Computed values

| crystal | symmetry | system | method | work function [eV] |
|---|---|---|---|---|
| NNi2Pt | Cmcm | (041) surface plane, spin-unpolarized | GGA-PBEsol | 4.99 |
| Ag2Pt3Se6Ti | P-3m1 | (0001) surface plane | r2SCAN+rVV10 | 4.77 |
| As4Pt4Zr3 | P-43m | (110) surface plane | r²SCAN | 4.19 |
| PtTm2 | Pnma | (001) surface plane | r²SCAN | 2.92 |
| Al2BeCo3 | P4/mmm | (103) surface plane, spin-unpolarized | r²SCAN | 4.93 |
| GaHf3N3Y2 | Cmcm | (011) surface plane | r²SCAN | 3.22 |
| Ag2Hg2SbZr15 | R-3c | (01-18) surface plane | r2SCAN+rVV10 | 3.53 |
| Mo2P | P21/m | (100) surface | r²SCAN | 4.59 |